Computed values

r2SCAN+rVV10 run on (2×1)-reconstructed Si0.5Ge0.5(100) surface with each dimer atom terminated by one chlorine atom, etch step (*GeCl)(*Si)2SiCl + HCl(g) → (*GeCl)(*Si)SiCl2 + *SiH (HCl breaking the Si-Si back bond), at the Si that starts bonded to Cl at 2.05, Si at 2.34, Si at 2.36 and Ge at 2.47 Å, whose 2.36 Å bond breaks, 1.22 nm² cell (remark: one random arrangement of the alloy) finished: Si-Cl distance at the transition state (a bond that the reaction forms) = 2.80 Å, Si-H distance at the transition state (a bond that the reaction forms) = 1.69 Å, chlorine–hydrogen separation in the transition state for the bond that breaks = 1.82 Å, TS bond distance of the Si–Si bond cleaved in the reaction = 2.75 Å, lower-bound value of the transition structure's imaginary frequency = 481 cm-1